Computed values

At the ωB97X-D3(BJ) level, the reactant complex of the gas-phase reaction Hf(CH3O)3Cp + SiH(OSiH3)3 → Hf(Si(OSiH3)3)(CH3O)3 + CpH (singlet; second reactant: a molecular model of a hydride; surface modeled: silica) shows a Hf-C bond length (bond that breaks during the reaction) of 2.49 Å, a Hf-C MBO (bond broken on reaction) of 1.74, a H-Si bond length (bond that breaks during the reaction) of 1.47 Å, a H-Si MBO (bond broken on reaction) of 0.97, a d(Hf–Si) for the bond formed by the reaction of 3.41 Å and a Mayer bond order of the Hf–Si bond formed in the reaction of 0.02.
At the ωB97X-D3(BJ) level, the transition state of the gas-phase reaction Hf(MeCp)2(CH3)2 + Si(NH2)4 → Hf(MeCp)(CH3)2(NH2) + Si(NH2)3(cyclo[C(CH3)CHCHCHCH]) (singlet path; second reactant: a molecular model of an amino group; surface modeled: silicon nitride) (remark: another of the model's groups binds in the highest saddle, which may lie too low) shows a d(Hf–C) of the breaking bond of 3.90 Å, a Hf-C Mayer bond order (breaking bond) of 0.00, a d(Si–N) of the breaking bond of 1.80 Å, a Si-N Mayer bond order (breaking bond) of 0.94, an interatomic distance R(Hf-N) of the incipient bond of 2.35 Å and a Hf–N Mayer bond order (forming bond) of 0.54.